DFT results

## vanadium oxytrifluoride (VOF3) (space group Cmc2_1)
HSE06 results
calculated least direct gap: 4.97 eV
calculated band gap with spin-orbit coupling: 4.95 eV